Simulation summary

crystal & space group & case & theory & result \\
\hline
CeCu2Al3 & P6/mmm, No. 191 & - & GGA-PBEsol & density of states within about 0.2 eV of the Fermi level 1.254 states/eV per atom; spin polarisation near the Fermi level 50.49 %; largest spin moment on one atom 0.452 μB \\
Hf$_{4}$MoN$_{4}$ & I4/m, #87 & - & r²SCAN & density of states within about 0.2 eV of the Fermi level 0.179 states/eV per atom; shear modulus (Hill average) 156.0 GPa; Young's modulus (Hill average) 389.2 GPa; elastic constant C11 471.9 GPa; elastic constant C12 198.9 GPa; elastic constant C13 101.9 GPa \\
Pd$_{2}$CuSn$_{4}$ & R$\bar{3}$m, #166 & +1% biaxial strain in the (11-20) plane & GAM & density of states within about 0.2 eV of the Fermi level 0.409 states/eV per atom; energy relative to the unstrained cell 0.726 meV/atom; mean in-plane stress, positive in tension 0.549 GPa \\
dinickel germanide (Ni$_{2}$Ge) & P4/nmm, #129 & +2% biaxial strain in the (001) plane & r²SCAN & density of states within about 0.2 eV of the Fermi level 0.282 states/eV per atom; energy relative to the unstrained cell 7.476 meV/atom; mean in-plane stress, positive in tension 4.929 GPa \\
CuIn2Bi & R3m & at 1.5 GPa & WC & density of states within about 0.2 eV of the Fermi level 0.430 states/eV per atom; mean Fermi velocity 9.326 10⁵ m/s \\
WPd & P4/nmm & - & GGA-PBEsol & density of states within about 0.2 eV of the Fermi level 1.097 states/eV per atom; mean Fermi velocity 2.587 10⁵ m/s \\
La2SbO2 & I4/mmm & - & optB88-vdW & density of states within about 0.2 eV of the Fermi level 0.179 states/eV per atom \\
Y4Ni3Pt & P4/mmm & on the lattice of Y4Rh3Pt & r²SCAN & density of states within about 0.2 eV of the Fermi level 0.633 states/eV per atom \\